| compound | symmetry | theory | result |
|---|---|---|---|
| SrZnAl | C2/m, monoclinic | DFT-r2SCAN | Zn NQCC (absolute value) 7.73 MHz; highest Zn NQR frequency 2.12 MHz; electric field gradient V_zz at Al 1.38 ×10²¹ V/m²; asymmetry parameter of the electric field gradient at Al 0.31; Al NQCC (absolute value) 4.89 MHz; highest Al NQR frequency 1.44 MHz |
| NH₄PdCl₃ | P4̄m2, tetragonal | DFT-r2SCAN | H NQCC (absolute value) 0.211 MHz; highest H NQR frequency 0.158 MHz |
| ordered Zr₁.₅Ti₀.₅Sb | Immm, orthorhombic | DFT-r2SCAN | Sb NQCC (absolute value) 10.6 MHz; highest Sb NQR frequency 3.15 MHz |
| Mg3Pd2AgIn3 | P-62m | DFT-r2SCAN | Pd NQCC (absolute value) 23.6 MHz; highest Pd NQR frequency 7.07 MHz; electric field gradient V_zz at Ag 4.69 ×10²¹ V/m²; asymmetry parameter of the electric field gradient at Ag 0.00; electric field gradient V_zz at In 10.5 ×10²¹ V/m²; asymmetry parameter of the electric field gradient at In 0.02 |
| RbKZrF6 | P-31c | DFT-r2SCAN | K NQCC (absolute value) 2.60 MHz; highest K NQR frequency 1.30 MHz; electric field gradient V_zz at Zr 3.76 ×10²¹ V/m²; asymmetry parameter of the electric field gradient at Zr 0.00; Zr NQCC (absolute value) 16.0 MHz; highest Zr NQR frequency 4.80 MHz |
| C₁₀H₈Cl₂MnN₂ | Pban, orthorhombic | r2SCAN+rVV10 | Mn NQCC (absolute value) 32.1 MHz; highest Mn NQR frequency 9.60 MHz; electric field gradient V_zz at Cl -5.42 ×10²¹ V/m²; asymmetry parameter of the electric field gradient at Cl 0.11; Cl NQCC (absolute value) 10.7 MHz; highest Cl NQR frequency 5.37 MHz |
| TaV₂Mo₃ | P4/mmm, tetragonal | DFT-r2SCAN | V NQCC (absolute value) 0.452 MHz; highest V NQR frequency 0.097 MHz |
| InNb(PO4)2 | C2/m | DFT-r2SCAN | Nb NQCC (absolute value) 24.6 MHz; highest Nb NQR frequency 3.86 MHz; electric field gradient V_zz at P -5.36 ×10²¹ V/m²; asymmetry parameter of the electric field gradient at P 0.17 |
| ordered Hf₀.₅Zr₁.₅N | P3̄m1, trigonal | DFT-r2SCAN | Zr NQCC (absolute value) 2.82 MHz; highest Zr NQR frequency 0.794 MHz |
| ThBiSb | P4/nmm, tetragonal | r2SCAN+rVV10 | Bi NQCC (absolute value) 697 MHz; highest Bi NQR frequency 116 MHz; electric field gradient V_zz at Sb 8.83 ×10²¹ V/m²; asymmetry parameter of the electric field gradient at Sb 0.00; Sb NQCC (absolute value) 116 MHz; highest Sb NQR frequency 34.8 MHz |
| Fr₂CuTaS₄ | Fddd, orthorhombic | r2SCAN+rVV10 | S NQCC (absolute value) 6.58 MHz; highest S NQR frequency 3.36 MHz |
| Na₂CaPbF₈ | Pmmm, orthorhombic | DFT-r2SCAN | Ca NQCC (absolute value) 3.55 MHz; highest Ca NQR frequency 0.730 MHz; electric field gradient V_zz at Pb 17.9 ×10²¹ V/m²; asymmetry parameter of the electric field gradient at Pb 0.87 |
| CaIrPd | Imma, orthorhombic | DFT-r2SCAN | Pd NQCC (absolute value) 179 MHz; highest Pd NQR frequency 52.2 MHz |
| SrCaH₂Cl₂ | P4mm, tetragonal | DFT-r2SCAN | Ca NQCC (absolute value) 0.733 MHz; highest Ca NQR frequency 0.157 MHz; electric field gradient V_zz at H -0.012 ×10²¹ V/m²; asymmetry parameter of the electric field gradient at H 0.91; H NQCC (absolute value) 0.0008 MHz; highest H NQR frequency 0.0008 MHz |
| LuOsB₂ | Pnma, orthorhombic | DFT-r2SCAN | B NQCC (absolute value) 0.434 MHz; highest B NQR frequency 0.244 MHz |
| CaPd₅In₂ | I4/mmm, tetragonal | DFT-r2SCAN | In NQCC (absolute value) 107 MHz; highest In NQR frequency 17.9 MHz |